{"formula": "HfCp(NMe2)3 adsorbed on bare rutile TiO2(110)", "case": "coverage 0.87 per nm², intact", "xc": "RPBE-D3//r²SCAN+rVV10", "remark": "not checked against measurements; depends on the slab's thickness; at best metastable, as a reacted form is lower in r2SCAN+rVV10", "adsorption energy (negative if bound) [eV]": -1.23}
{"formula": "CH3 adsorbed on a free monolayer of MoS2", "case": "coverage 0.72 per nm², intact", "xc": "HSE06-D3//r²SCAN+rVV10", "remark": "not checked against measurements; the gap nearly closes, so it's sensitive to the cell and method", "adsorption energy (negative if bound) [eV]": -0.57}
{"formula": "SiH3(NEt2) adsorbed on hydroxylated α-Al2O3(0001), with 15.3 bridging OH per nm²", "case": "non-dissociative adsorption, θ = 0.73 nm⁻²", "xc": "ωB97M-V//r²SCAN+rVV10", "remark": "not checked against measurements", "adsorption energy (negative if bound) [eV]": -0.79}
{"formula": "CH3CHCH2 adspecies on the Si termination of NiSi2(111)", "xc": "rev-vdW-DF2", "remark": "this method missed its lab check", "adsorption energy (negative if bound) [eV]": -1.07, "formation energy (against CH4(g) and H2(g)) [eV]": 1.76}
{"formula": "H2O adsorbed on a free sheet of graphene", "case": "coverage 0.77 per nm², intact", "xc": "RPA@PBEsol//r²SCAN+rVV10", "adsorption energy (negative if bound) [eV]": -0.09}
{"formula": "adsorbed CH3F on bare Ru(0001)", "case": "non-dissociative adsorption, θ = 0.99 nm⁻²", "xc": "vdW-DF2", "remark": "the same calculation in r2SCAN+rVV10 missed its lab check", "adsorption energy (negative if bound) [eV]": -0.27}
{"formula": "CoCp2 adsorbed on α-cristobalite SiO2(101) with 4.9 Si-CH3 per nm²", "case": "coverage 0.61 per nm², intact", "xc": "HSE06-D3//r²SCAN+rVV10", "remark": "not checked against measurements", "adsorption energy (negative if bound) [eV]": -0.54}
{"formula": "BH2F_ads on rhodium (111)", "xc": "rev-vdW-DF2", "remark": "this method missed its lab check; some starts fell apart, so it may be short-lived", "adsorption energy (negative if bound) [eV]": -0.10, "formation energy (against BH3(g), HF(g) and H2(g)) [eV]": -1.52}
{"formula": "O2 on θ = 0.25 ML O (fcc hollows, 2×2) on Ir(111)", "case": "non-dissociative adsorption, θ = 0.98 nm⁻²", "xc": "vdW-DF2", "remark": "not checked against measurements", "adsorption energy (negative if bound) [eV]": -1.01}
{"formula": "CoCp2 adsorbed on bare Si(100), with buckled dimers (p(2×2))", "case": "non-dissociative adsorption, θ = 0.85 nm⁻²", "xc": "rev-vdW-DF2//r²SCAN+rVV10", "remark": "the same calculation in r2SCAN+rVV10 missed its lab check; partly dissociated, with a bond stretched by over 18%", "adsorption energy (negative if bound) [eV]": -2.24}
{"formula": "acetic acid adsorbed on GaN(0001), with NH2 on three in four of the top Ga atoms and NH3 on the rest", "case": "non-dissociative adsorption, θ = 0.95 nm⁻²", "xc": "rev-vdW-DF2//r²SCAN+rVV10", "remark": "not checked against measurements; the slab has an unscreened polarization field; at best metastable, as a reacted form is lower in r2SCAN+rVV10", "adsorption energy (negative if bound) [eV]": -0.55}
{"formula": "HCN adsorbed on Si-terminated MnP-type RhSi(011) (axes b < a < c)", "xc": "r²SCAN+rVV10//rev-vdW-DF2", "remark": "the same calculation in rev-vdW-DF2 missed its lab check", "adsorption energy (negative if bound) [eV]": -1.18, "formation energy (against CH4(g), NH3(g) and H2(g)) [eV]": 2.41}
{"formula": "SiMe3(NMe2) adsorbed on chlorinated monoclinic HfO2(-111), with 2.3 terminal Cl and 6.9 bridging Cl per nm²", "case": "coverage 0.76 per nm², intact", "xc": "RPA@PBEsol//r²SCAN+rVV10", "remark": "not checked against measurements", "adsorption energy (negative if bound) [eV]": -0.37}
{"formula": "InCl3 adsorbed on bare bixbyite In2O3(111)", "case": "coverage 0.56 per nm², intact", "xc": "ωB97M-V//r²SCAN+rVV10", "remark": "not checked against measurements; counts from the monomer, though the vapour can be largely dimers", "adsorption energy (negative if bound) [eV]": -2.84}
{"formula": "SiH3(NiPr2) adsorbed on bare Ge(100), with buckled dimers (p(2×2))", "case": "coverage 0.78 per nm², intact", "xc": "rev-vdW-DF2//r²SCAN+rVV10", "remark": "the same calculation in r2SCAN+rVV10 missed its lab check", "adsorption energy (negative if bound) [eV]": -0.80}
{"formula": "H2O adsorbed on Mo(110) precovered with 6.2 Br per nm²", "case": "1.12 nm² cell", "xc": "RPBE//rev-vdW-DF2", "remark": "the same calculation in rev-vdW-DF2 missed its lab check on clean surfaces", "adsorption energy (negative if bound) [eV]": -0.18, "change in adsorption energy from the clean surface (positive if weaker) [eV]": 0.11}
{"formula": "Si2Cl6 on 4H-SiC(0001) terminated by one OH group per surface Si atom", "case": "non-dissociative adsorption, θ = 1.02 nm⁻²", "xc": "r²SCAN+rVV10", "remark": "not checked against measurements; an idealized termination", "adsorption energy (negative if bound) [eV]": -0.50}
{"formula": "SiMe2(NMe2)2 adsorbed on bare Cu2O(111)", "case": "non-dissociative adsorption, θ = 0.81 nm⁻²", "xc": "rev-vdW-DF2//r²SCAN+rVV10", "remark": "not checked against measurements; the surface is metastable, as it has a lower form", "adsorption energy (negative if bound) [eV]": -1.61}
{"formula": "HBr adsorbed on the Al-terminated (110) surface of γ-TiAl", "xc": "r²SCAN+rVV10//rev-vdW-DF2", "remark": "the same calculation in rev-vdW-DF2 missed its lab check; the slab's lower magnetic state isn't used", "adsorption energy (negative if bound) [eV]": -0.28}
{"formula": "(2,4-dimethylpentadienyl)(ethylcyclopentadienyl)ruthenium adsorbed on bare α-MoO3(010)", "case": "non-dissociative adsorption, θ = 0.77 nm⁻²", "xc": "rev-vdW-DF2//r²SCAN+rVV10", "remark": "not checked against measurements; electrons probably enter the slab's conduction band, so it's sensitive to the cell and method", "adsorption energy (negative if bound) [eV]": -1.10}
{"formula": "SiF4 adsorbed on the clean NiSi(010) surface, indexed in the Pnma setting with b shortest", "case": "non-dissociative adsorption, θ = 0.89 nm⁻²", "xc": "rev-vdW-DF2", "remark": "not checked against measurements; the thin slab distorts; the surface is metastable, as it has a lower form; at best metastable, as a reacted form is lower in r2SCAN+rVV10", "adsorption energy (negative if bound) [eV]": -0.20}
{"formula": "CH3CHO adsorbate on the Co/Si-terminated CoSi2(110) facet", "xc": "r²SCAN+rVV10//rev-vdW-DF2", "remark": "the same calculation in rev-vdW-DF2 missed its lab check", "adsorption energy (negative if bound) [eV]": -1.94, "formation energy (against CH4(g), H2O(g) and H2(g)) [eV]": 0.93}
{"formula": "AlMe adsorbed on bare Cu(111)", "case": "non-dissociative adsorption, θ = 1.14 nm⁻²", "xc": "RPBE", "remark": "the same calculation in r2SCAN+rVV10 missed its lab check", "adsorption energy (negative if bound) [eV]": -2.40}
{"formula": "Hf(N(CH3)2)4 adsorbed on Hf/N-terminated HfN(100)", "xc": "RPBE//rev-vdW-DF2", "remark": "the same calculation in rev-vdW-DF2 missed its lab check; the program warned about an electronic state", "adsorption energy (negative if bound) [eV]": -0.12, "formation energy (against Hf(s), CH4(g), NH3(g) and H2(g)) [eV]": 7.41}